Q: What does r2SCAN+U give for Zn2WO4 (C2/c) (at a temperature of 300 K)?
A: The phonon thermal conductivity (κ_ph) is 1.6 W/m-K, the lattice thermal conductivity without isotope scattering is 1.6 W/m-K, the lattice contribution to the thermal conductivity with 100 nm grains is 1.4 W/m-K, the thermal diffusivity of the lattice is 0.67 mm²/s, the isochoric heat capacity Cv is 2.44 MJ/(m³ K) and the heat-capacity-weighted anharmonic linewidth-to-frequency ratio in percent is 7.4.

Q: What does HSE06 + SOC give for Th2AlH4 (I4/mcm)?
A: The intrinsic S at room temperature (DOS scattering model) is 1 μV K⁻¹, the intrinsic S at T = 600 K (DOS scattering model) is 2 μV K⁻¹ and the intrinsic S at T = 900 K (DOS scattering model) is 5 μV K⁻¹.

Q: What does PBEsol + SOC give for Bi2InTe4 (R-3m)?
A: The temperature coefficient of resistivity at room temperature is 0.34 % per K, the 77 K resistivity is 25 uOhm cm, the ρ_wire (8 nm, 300 K, best of three axes) is 110 uOhm cm, the 300 K current-weighted mean free path of conduction electrons is 1.9 nm, the Drude relaxation time at room temperature is 3.4 fs and the Wiedemann–Franz electronic thermal conductivity at room temperature is 6.7 W/m-K.

Q: What does r2SCAN+rVV10 give for VO2F (Pnma)?
A: The V phonon band center is 372 1/cm, the O phonon band center is 466 1/cm and the F phonon band center is 318 1/cm.

Task: estimate the r2SCAN+rVV10 result for Ga2Se2S (I41md) (at 300 K).
Answer: frequency at 50% cumulative lattice thermal conductivity for 100 nm grains 40 1/cm and frequency at 90% cumulative lattice thermal conductivity for 100 nm grains 151 1/cm

Q: What does r2SCAN give for BeGeAsP (I212121)?
A: The C11 is 148 GPa, the C12 is 53.0 GPa, the C13 is 51.4 GPa, the C22 is 147 GPa, the C23 is 50.6 GPa and the C33 is 151 GPa.

Task: estimate the HSE06 result for CuMg2GaS4 (I-42m).
Answer: high-frequency relative permittivity 4.85, refractive index n 2.20, Δn 0.068, reflectance R (hν < E_g) 0.141 and clamped-ion polarisability 22.1 Å³ per formula unit

Q: What does r2SCAN+rVV10 give for PdTi2S6 (P-1) (at 600 K)?
A: The phonon thermal conductivity (κ_ph) is 3.7 W/m-K, the lattice thermal conductivity without isotope scattering is 3.8 W/m-K, the lattice contribution to the thermal conductivity with 100 nm grains is 3.0 W/m-K, the thermal diffusivity of the lattice is 1.8 mm²/s, the isochoric heat capacity Cv is 2.07 MJ/(m³ K) and the heat-capacity-weighted anharmonic linewidth-to-frequency ratio in percent is 3.6.

Q: What does r2SCAN+U and HSE06 give for rutile MnF2?
A: The static dielectric constant is 7.3.

Task: estimate the r2SCAN + SOC result for YSc2In3Se6 (C2/m) (remark: The undoped crystal's own electrons and holes change the coefficient by 10 μV/K or more up to 10¹⁸ per cm³ at 600 K and up to 10¹⁹ at 900 K, and the second set's often at heavier doping and lower temperature too. Those values hang on the gap, and on giving electrons and holes the same relaxation time. r2SCAN usually makes a gap too narrow).
Answer: Seebeck coefficient S of the undoped material at room temperature 455 μV K⁻¹, Seebeck coefficient S of the undoped material at 600 K 235 μV K⁻¹ and Seebeck coefficient S of the undoped material at 900 K 169 μV K⁻¹

Q: What does r2SCAN + SOC give for holes in ThCr2B6 (Immm) (remark: The undoped crystal's own electrons and holes change the coefficient by 10 μV/K or more up to 10²¹ per cm³ at 300 K, up to 10²¹ at 600 K and up to 10²¹ at 900 K, and the second set's often at heavier doping and lower temperature too. Those values hang on the overlap, and on giving electrons and holes the same relaxation time. r2SCAN can close a real gap)?
A: The highest power factor normalised by the relaxation time at room temperature is 4.0 ×10¹⁰ W/(m K² s), the highest power factor normalised by the relaxation time at 600 K is 6.7 ×10¹⁰ W/(m K² s) and the highest power factor normalised by the relaxation time at 900 K is 7.0 ×10¹⁰ W/(m K² s).

Task: estimate the r2SCAN+rVV10 result for Ba4SiP4 (P-43n).
Answer: Ba phonon band center 81 1/cm, Si phonon band center 324 1/cm and P phonon band center 211 1/cm

Q: What does r2SCAN give for Cd2OSe (I-42d) (at a temperature of 300 K)?
A: The phonon thermal conductivity (κ_ph) is 3.2 W/m-K, the lattice thermal conductivity without isotope scattering is 3.3 W/m-K, the lattice contribution to the thermal conductivity with 100 nm grains is 2.0 W/m-K, the thermal diffusivity of the lattice is 1.8 mm²/s, the isochoric heat capacity Cv is 1.75 MJ/(m³ K) and the heat-capacity-weighted anharmonic linewidth-to-frequency ratio in percent is 1.9.

Q: What does r2SCAN give for Ca2GeP2 (Cmc21)?
A: The wavenumber of the highest-lying longitudinal polar phonon is 362 1/cm.

Task: estimate the HSE06 + SOC result for holes in Na2O2 (P-62m).
Answer: absolute Seebeck coefficient S(T = 900 K) at doping level N = 1e+18 cm⁻³ 849 μV K⁻¹, absolute Seebeck coefficient S(T = 900 K) at doping level N = 1e+19 cm⁻³ 650 μV K⁻¹, absolute Seebeck coefficient S(T = 900 K) at doping level N = 1e+20 cm⁻³ 452 μV K⁻¹ and absolute Seebeck coefficient S(T = 900 K) at doping level N = 1e+21 cm⁻³ 258 μV K⁻¹

Task: estimate the r2SCAN result for ZnAlBS4 (I-4) (at a temperature of 300 K).
Answer: lattice thermal conductivity along the a axis within a single 100 nm grain 5.0 W/m-K, lattice thermal conductivity along the b axis within a single 100 nm grain 5.0 W/m-K and c-axis κ_ph within one 100 nm crystallite 6.1 W/m-K